DFT results

rock-salt YAs (#225)
functional: SCAN+rVV10
calculated bandgap: 0.00 eV